First-principles data

Sn2Pt2S3Se5 (space group Pm) was studied in rev-vdW-DF2, where its formation energy per atom equals -0.4 eV per atom.
tetragonal ZrNi2In5 intermetallic (space group I4/mmm, no. 139) was studied in rMS-RPBEl (remark: doubtful: it includes the strain energy of another functional's geometry), where its formation energy per atom equals -0.2 eV per atom.
NbRh2Fe (space group P4/mmm) was studied in r²SCAN, where its formation energy per atom equals -0.3 eV per atom.
rhombohedral RuCo4NiAl2 intermetallic (space group R-3m, no. 166) was studied in r²SCAN, where its formation energy per atom equals -0.3 eV per atom.